First-principles data

* Sc8As4PS3 (space group R-3m): r2SCAN superconducting Tc for a Coulomb pseudopotential of 0.10 0.00 K, superconducting Tc for a Coulomb pseudopotential of 0.16 0.00 K